{"formula": "SnHgCO", "sg": "R3m, No. 160", "case": "(11-20) facet, 10.9 Å film", "xc": "WC", "remark": "doubtful: it includes the strain energy of another functional's geometry", "surface formation energy [J/m²]": 1.4}
{"formula": "ordered PdGe0.5Si0.5", "sg": "Pmn21, No. 31", "case": "(100) facet, 7.0 Å film", "xc": "revPBE", "remark": "doubtful: it includes the strain energy of another functional's geometry", "surface formation energy [J/m²]": 1.1}
{"formula": "Sn4PbSe5", "sg": "I4/mmm, No. 139", "case": "(100) facet, 8.5 Å film", "xc": "r²SCAN+rVV10", "remark": "doubtful: it includes the strain energy of another functional's geometry", "surface formation energy [J/m²]": 0.4}
{"formula": "Rb3Cs3Cl3IBr2", "sg": "Cmm2, No. 35", "case": "(100) facet, 8.7 Å film", "xc": "GGA-PBE", "remark": "doubtful: it includes the strain energy of another functional's geometry", "surface formation energy [J/m²]": 0.2}
{"formula": "ZrTiSiGe", "sg": "P21/m", "case": "(010) surface, 3.7 Å film", "xc": "GGA-PBEsol", "surface formation energy [J/m²]": 1.9}
{"formula": "Ta2O5", "sg": "Cmmm, No. 65", "case": "(010) facet, 12.9 Å film", "xc": "SevenNet-l3i5 (machine-learned potential)", "surface formation energy [J/m²]": 0.7}
{"formula": "Ge5Si2C", "sg": "P3m1, No. 156", "case": "(11-20) facet, 3.8 Å film", "xc": "GGA-PBEsol", "remark": "doubtful: the cells may differ in a second way, such as a distortion that only some of them made, so their differences needn't come from the stated change", "surface formation energy [J/m²]": 0.5}
{"formula": "TlCsClBr", "sg": "P4mm, No. 99", "case": "(110) facet, 6.9 Å film", "xc": "PET-OMAD-S (machine-learned potential)", "surface formation energy [J/m²]": 0.1}
{"formula": "B11 CuTi", "case": "(100) facet, 4.7 Å film", "xc": "PET-MAD-S 1.6 (machine-learned potential)", "surface formation energy [J/m²]": 2.3}
{"formula": "Sn2In3", "sg": "C2/m, No. 12", "case": "(110) facet, 4.6 Å film", "xc": "PET-OMAD-S (machine-learned potential)", "surface formation energy [J/m²]": 0.5}
{"formula": "Co2MoB4", "sg": "Immm, No. 71", "case": "(001) facet, 12.4 Å film", "xc": "GGA-PBEsol", "surface formation energy [J/m²]": 2.6}
{"formula": "GaFe2PrSb", "sg": "I4mm, No. 107", "case": "(100) facet, 8.2 Å film", "xc": "DFT-LDA", "remark": "doubtful", "surface formation energy [J/m²]": 1.5}